{"compound": "SiH₂N(C(CH₃)(NCH(CH₃)₂))(CH(CH₃)₂)/Co(0001) adsorption system", "method": "rev-vdW-DF2", "longest Si-H bond length within the adsorbate [Å]": 1.70}
{"compound": "SiH3N(C(CH3)(NCH3))(CH3) adsorbed on Ni/Si-terminated NiSi(010) (axes b < a < c)", "method": "rev-vdW-DF2", "longest Si-H bond length within the adsorbate [Å]": 1.68}
{"compound": "SiH2N(C(CH3)(NCH3))(CH3) adsorbed on Si-terminated IrSi(011) (axes b < a < c)", "method": "rev-vdW-DF2", "longest Si-H bond length within the adsorbate [Å]": 1.74}
{"compound": "SiH3N(C(CH3)(NCH(CH3)2))(CH(CH3)2) adsorbed on Ni-terminated δ-Ni2Si(100) (axes b < a < c)", "method": "rev-vdW-DF2", "longest Si-H bond length within the adsorbate [Å]": 1.76}
{"compound": "Si₂H₆ on acac-precovered Ir(111) (1.9 acac/nm²)", "system": "1.61 nm² cell, acac: acetylacetonate", "method": "rev-vdW-DF2", "remark": "an adsorbed state may be short-lived; only a state on top of the layer, and a chemisorbed one may have been missed; it may split as it lands", "longest Si-H bond length within the adsorbate [Å]": 1.50, "Si-Si bond length within the adsorbate [Å]": 2.35}